Computed values

| Compound | Symmetry | Case | Method | Result |
|---|---|---|---|---|
| FeMnO₄ | P2/c | - | r2SCAN+U | volume 9.5 Å³ per atom |
| TiZr₂Sc₆ | P4₂/mnm | - | r²SCAN | calculated band gap 0.00 eV |
| Zn₂MgTeO₆ | C2/c | - | r²SCAN | nearest neighbours (Te–O) 1.90 Å; nearest neighbours (Zn–O) 1.92 Å; nearest neighbours (Mg–O) 1.99 Å |
| HgInSeI | P3m1 | - | r2SCAN+rVV10 | mean electron effective mass 0.15 electron masses |
| SnCo₅Mg₂B₂ | P4/mbm | - | r²SCAN | field gradient Vzz (Mg) 0.59 ×10²¹ V/m²; field gradient's asymmetry (Mg) 0.01; quadrupole coupling size (Mg) 2.83 MHz; highest NQR line (Mg) 0.848 MHz; field gradient Vzz (Sn) 11.6 ×10²¹ V/m²; field gradient's asymmetry (Sn) 0.03 |
| IrRh | R3̄m | Mössbauer signal from 193Ir nuclei | r²SCAN | isomer shift against Ir metal (Ir) 0.43 mm/s |
| In₃FeLa₃Ge₂ | P6̄2m | - | r²SCAN | field gradient Vzz (In) -12.5 ×10²¹ V/m²; field gradient's asymmetry (In) 0.12; quadrupole coupling size (In) 234 MHz; highest NQR line (In) 38.9 MHz; field gradient Vzz (Ge) -11.5 ×10²¹ V/m²; field gradient's asymmetry (Ge) 0.03 |
| Zr₂O₉As₂ | C2/m | - | HSE | calculated least direct gap 6.45 eV; calculated band gap with spin-orbit coupling 6.36 eV |
| SnNi₂Hf₂ | P4/mbm | - | r²SCAN | absorption of a small sphere in water (400 to 700 nm) 13 μm²/μm³; absorption of a small sphere in water (700 to 1350 nm) 3.9 μm²/μm³ |
| Ti₂Ge | Pnma | - | r²SCAN | elastic constant (C11) 192 GPa; elastic constant (C12) 111 GPa; elastic constant (C13) 53.2 GPa; elastic constant (C22) 227 GPa; elastic constant (C23) 95.1 GPa; elastic constant (C33) 245 GPa |
| Os₂NiBa₃O₉ | P3̄m1 | - | r2SCAN+U | distance to the next valence band of its spin 0.00 eV |
| Zr2Fe5B4 | Fmmm | - | r²SCAN | interband ε2 (0.5 eV) 63; interband ε2 (0.75 eV) 43; interband ε2 (1 eV) 31; interband ε2 (1.25 eV) 24; interband ε2 (1.5 eV) 24; interband ε2 (2 eV) 21 |
| Sn₂Zn₂La | I4/mmm | - | r²SCAN | plasma frequency 4.99 eV; rms Fermi velocity 7.34 ×10⁵ m/s; resistivity times mean free path 15.3 ×10⁻¹⁶ Ω m²; lowest plasma frequency 4.21 eV; highest plasma frequency 6.27 eV; resistivity times mean free path along best axis 10.0 ×10⁻¹⁶ Ω m² |
| Ga₃Mn₄V | P4/mmm | - | r²SCAN | electrons per atom (filled shells, V 3d) 3.9; band centre from the Fermi level (filled shells, V 3d) -2.09 eV; electrons per atom (filled shells, Mn 3d) 5.7; band centre from the Fermi level (filled shells, Mn 3d) -2.99 eV; electrons per atom (filled shells, Ga 4s) 1.2; band centre from the Fermi level (filled shells, Ga 4s) -7.44 eV |
| In₅Mn₂Zr₄ | P2/m | - | r²SCAN | bulk modulus 87 GPa |
| La₃CsCCl₆ | C2/m | - | r2SCAN+rVV10 | electrons per atom (filled shells, C 2p) 3.0; band centre from the valence band top (filled shells, C 2p) -3.93 eV; electrons per atom (filled shells, Cl 3p) 5.4; band centre from the valence band top (filled shells, Cl 3p) -5.84 eV |
| In₃Rh₇ | C2/m | - | r²SCAN | colour CIELAB (L*) 84; colour CIELAB (a*) 3; colour CIELAB (b*) -1; colour CIELAB (C*) 3 |
| In₃LaCa₂ | Cmmm | - | r²SCAN | states at the Fermi level 0.43 per eV per atom |
| LaCo2Ga | R-3m | - | r²SCAN | absorption of a small sphere in water (400 to 700 nm) 19 μm²/μm³; absorption of a small sphere in water (700 to 1350 nm) 5.5 μm²/μm³ |
| AgHgS₂O₈ | C2/m | - | r2SCAN shifted to the HSE06 gap | refractive index at long wavelengths 2.13; electronic permittivity 4.52; refractive index at 589 nm 1.97; birefringence at long wavelengths 0.431; birefringence at 589 nm 0.699; onset of direct absorption at 1 per μm 1.78 eV |
| KTlV2O6 | C2/c | - | r²SCAN | electrons per atom (filled shells, V 3d) 3.0; band centre from the valence band top (filled shells, V 3d) -3.44 eV; electrons per atom (filled shells, O 2p) 4.8; band centre from the valence band top (filled shells, O 2p) -2.48 eV |
| AlGa₄Ni₃Y₂ | P4̄m2 | - | r²SCAN | plasma frequency 4.68 eV; rms Fermi velocity 5.06 ×10⁵ m/s; resistivity times mean free path 12.0 ×10⁻¹⁶ Ω m²; lowest plasma frequency 2.73 eV; highest plasma frequency 5.40 eV; resistivity times mean free path along best axis 9.09 ×10⁻¹⁶ Ω m² |
| Li₂B₂S₅ | Cmcm | - | r²SCAN | electrons per atom (filled shells, B 2p) 2.3; electrons per atom (filled shells, S 3p) 4.5; band centre from the valence band top (filled shells, S 3p) -2.99 eV |
| RbCsAt₂O₆ | Pm | - | r²SCAN | field gradient Vzz (Cs) 1.79 ×10²¹ V/m²; field gradient's asymmetry (Cs) 0.01; quadrupole coupling size (Cs) 0.149 MHz; highest NQR line (Cs) 0.032 MHz; field gradient Vzz (Rb) -0.83 ×10²¹ V/m²; field gradient's asymmetry (Rb) 1 |